compound; symmetry; system; functional; density of states within about 0.4 eV of the Fermi energy [states/eV per atom]
Nb14WZn; #123; neutral vacancy on the Nb sublattice (site 3 of 5), 32-atom supercell; DFT-r2SCAN; 0.999
Ba4PdCuZn2; P-6m2; Au substituting for Pd, 1 in 4; DFT-r2SCAN; 0.839